{"compound": "La2O4Zn", "space_group": "P-1", "system": "Se dopant on an O site (site 4 of 4), 1/16 substitution", "method": "HSE06 hybrid DFT", "substitution energy [eV]": 1.98}
{"compound": "AgNbPd14", "space_group": "P4/mmm", "system": "Fe dopant on a Pd site (site 1 of 5), 1/28 substitution", "method": "PET-OMat-S (machine-learned potential)", "substitution energy [eV]": -0.48}
{"compound": "LiCl", "space_group": "F-43m", "system": "Pb substituting for Li, 1 in 27", "method": "MACE-MPA-0 (machine-learned potential)", "substitution energy [eV]": 2.89}
{"compound": "Pd3Pt12Ru", "space_group": "P4/mmm", "system": "Ga dopant on a Pt site (site 3 of 5), 1/24 substitution", "method": "HSE06 hybrid DFT", "remark": "doubtful: it includes the strain energy of another functional's geometry", "substitution energy [eV]": -2.17}